DFT results

Crystal	Case	Theory	Remark	Initial-state O 1s binding-energy shift (relative to its element's mean in the defect-free film) [eV]	Initial-state O 1s binding-energy shift (relative to the same atom without the defect) [eV]
low-density amorphous InGaZnO4 (4.75 g/cm³)	O atom (bonded to 1 In, 1 Ga and 1 Zn; 3.99 Å from the defect) at an O vacancy (charge +2; the missing O was bonded to 1 In and 2 Ga; nearest metals In at 2.5 Å, Ga at 2.6 Å, Ga at 2.8 Å, Zn at 3.3 Å and Zn at 3.3 Å)	r2SCAN	not checked against measurements; a learned potential made the glass; without the cell's charged background, about 0.2 eV higher per unit of positive charge; with the core hole its sign may differ	-0.03	0.00